DFT results

orthorhombic Bi1 Pb1 Rh1 in Ima2, No. 46 by revPBE => D(E) averaged from about 0.2 eV below to about 0.2 eV above EF 0.573 states/eV per atom
CoNi2Si6 in I4/mmm, (100) surface, 5.7 Å film by r2SCAN => D(E) averaged from about 0.2 eV below to about 0.2 eV above EF 0.474 states/eV per atom
VSi2 (vanadium disilicide), (0001) surface slab, thickness ≈ 11 Å, Nb substituted for the outermost V by LDA (remark: doubtful) => D(E) averaged from about 0.2 eV below to about 0.2 eV above EF 0.727 states/eV per atom
tetragonal Au1 Cu1 Sn1 (001) surface in I4/mmm, No. 139, film 12.8 angstroms in thickness by r2SCAN (remark: doubtful) => D(E) averaged from about 0.2 eV below to about 0.2 eV above EF 0.379 states/eV per atom
Co (cobalt), (001) surface slab, thickness ≈ 14 Å, Fe substituted for the outermost Co by PBEsol => D(E) averaged from about 0.2 eV below to about 0.2 eV above EF 1.159 states/eV per atom, DOS spin polarization near EF -67.54 %, largest on-site spin moment 2.680 Bohr magnetons
tetragonal C1 Cr2 N1 Nb2 (110) surface in P4mm, No. 99, film 8.6 angstroms in thickness by LDA (remark: doubtful) => D(E) averaged from about 0.2 eV below to about 0.2 eV above EF 0.624 states/eV per atom
β-tin silicon (110) surface, film 21.9 angstroms in thickness by PBEsol => D(E) averaged from about 0.2 eV below to about 0.2 eV above EF 0.387 states/eV per atom
rock-salt hafnium mononitride (001) surface in Fm-3m, No. 225, film 9.1 angstroms in thickness by WC => D(E) averaged from about 0.2 eV below to about 0.2 eV above EF 0.449 states/eV per atom
orthorhombic Bi1 Mg2 (010) surface in Amm2, No. 38, film 7.1 angstroms in thickness by PBEsol+D3 => D(E) averaged from about 0.2 eV below to about 0.2 eV above EF 0.460 states/eV per atom
VS2 in P63/mmc by PBE+D3(BJ) => D(E) averaged from about 0.2 eV below to about 0.2 eV above EF 0.490 states/eV per atom, DOS spin polarization near EF -31.41 %, largest on-site spin moment 0.708 Bohr magnetons
L12 hafnium trialuminide (111) surface, film 16.4 angstroms in thickness by PBE => D(E) averaged from about 0.2 eV below to about 0.2 eV above EF 0.387 states/eV per atom
orthorhombic ordered W0.5Mo1.5N in Imm2, No. 44 by PBE => D(E) averaged from about 0.2 eV below to about 0.2 eV above EF 0.553 states/eV per atom
Cd (cadmium metal), (111) surface slab, thickness ≈ 13 Å, Sn substituted for the outermost Cd by rSCAN (remark: doubtful) => D(E) averaged from about 0.2 eV below to about 0.2 eV above EF 0.442 states/eV per atom
MoGe2 in Pnma, (001) surface, 4.3 Å film by rev-vdW-DF2 => D(E) averaged from about 0.2 eV below to about 0.2 eV above EF 0.848 states/eV per atom
Heusler Co2MnSi in Fm-3m, No. 225 by PBE => D(E) averaged from about 0.2 eV below to about 0.2 eV above EF 0.295 states/eV per atom, Fermi-surface average of vF 5.268 10⁵ m/s, DOS spin polarization near EF 99.49 %, largest on-site spin moment 2.936 Bohr magnetons [experiment: ordered moment 3.57 μB (Heusler, for Mn)]
rhombohedral Au1 Mg5 (10-10) surface in R32, No. 155, film 6.2 angstroms in thickness by r2SCAN (remark: doubtful) => D(E) averaged from about 0.2 eV below to about 0.2 eV above EF 0.369 states/eV per atom
monoclinic Li3 Mg2 (110) surface in C2/m, No. 12, film 9.1 angstroms in thickness by PBE (remark: doubtful) => D(E) averaged from about 0.2 eV below to about 0.2 eV above EF 0.553 states/eV per atom
trigonal C1 K2 Sn2 Te1 in P3m1, No. 156 by LDA => D(E) averaged from about 0.2 eV below to about 0.2 eV above EF 0.754 states/eV per atom
NbC (niobium monocarbide), (001) surface slab, thickness ≈ 9 Å, Cr substituted for the outermost Nb by PBE => D(E) averaged from about 0.2 eV below to about 0.2 eV above EF 0.451 states/eV per atom, DOS spin polarization near EF 36.88 %, largest on-site spin moment 2.513 Bohr magnetons
Heusler TiFe2Sn in Fm-3m, (110) surface, 8.4 Å film by PBE (remark: doubtful) => D(E) averaged from about 0.2 eV below to about 0.2 eV above EF 1.103 states/eV per atom
tetragonal Al2 Ni1 Rh1 (110) surface in P4/mmm, No. 123, film 4.2 angstroms in thickness by PBEsol => D(E) averaged from about 0.2 eV below to about 0.2 eV above EF 0.568 states/eV per atom
monoclinic Ag1 Ca1 Zn1 (001) surface in C2/m, No. 12, film 21.1 angstroms in thickness by PBEsol => D(E) averaged from about 0.2 eV below to about 0.2 eV above EF 0.542 states/eV per atom
D022 VNi3 (100) surface in I4/mmm, No. 139, film 7.0 angstroms in thickness by PBEsol => D(E) averaged from about 0.2 eV below to about 0.2 eV above EF 1.214 states/eV per atom
HfPtS2Te2 in Pm, sheet, 1 layer by PBE+D3(BJ) => D(E) averaged from about 0.2 eV below to about 0.2 eV above EF 0.290 states/eV per atom
hexagonal Ni3 Sn1 (0001) surface in P6_3/mmc, No. 194, film 8.4 angstroms in thickness by PBEsol (remark: doubtful) => D(E) averaged from about 0.2 eV below to about 0.2 eV above EF 0.924 states/eV per atom
rhombohedral ordered Hf0.5Zr0.5Se2 (11-20) surface in R-3m, No. 166, film 9.9 angstroms in thickness by PBEsol => D(E) averaged from about 0.2 eV below to about 0.2 eV above EF 0.167 states/eV per atom
ThCo2As2, (100) film, about 8 Å thick (on the ordered crystal's own axes) by PBEsol => D(E) averaged from about 0.2 eV below to about 0.2 eV above EF 0.733 states/eV per atom, DOS spin polarization near EF 9.45 %, largest on-site spin moment 0.521 Bohr magnetons
orthorhombic ordered Ta0.5Nb0.5P (010) surface in Pmm2, No. 25, film 11.6 angstroms in thickness by r2SCAN => D(E) averaged from about 0.2 eV below to about 0.2 eV above EF 0.420 states/eV per atom
hexagonal Ag1 Co1 in P-6m2, No. 187 by PBEsol => D(E) averaged from about 0.2 eV below to about 0.2 eV above EF 1.186 states/eV per atom, Fermi-surface average of vF 2.981 10⁵ m/s, DOS spin polarization near EF -74.50 %, largest on-site spin moment 1.808 Bohr magnetons
rhombohedral Ag1 Li1 (10-10) surface in R-3m, No. 166, film 6.8 angstroms in thickness by PBE => D(E) averaged from about 0.2 eV below to about 0.2 eV above EF 0.339 states/eV per atom
Heusler Co2FeGe (110) surface in Fm-3m, No. 225, film 8.0 angstroms in thickness by PBEsol => D(E) averaged from about 0.2 eV below to about 0.2 eV above EF 0.589 states/eV per atom, DOS spin polarization near EF -23.24 %, largest on-site spin moment 2.893 Bohr magnetons
B19 MoIr in Pmma, (001) surface, 4.8 Å film by PBEsol => D(E) averaged from about 0.2 eV below to about 0.2 eV above EF 1.099 states/eV per atom